Calculations on AlH$_{12}$SeBrO$_{9}$ (R3) with a learned potential, on a structure that the potential relaxed and DFT didn't yield a V$_{MLIP}$ (MLIP-relaxed geometry, not DFT-relaxed) of 9.56 Å^3/atom, a formation energy from a machine-learning potential on its own relaxed structure without DFT relaxation of -1.269 eV atom⁻¹ and a MLIP energy above competing phases (MLIP-relaxed structure, no DFT relaxation) of 41 meV atom⁻¹.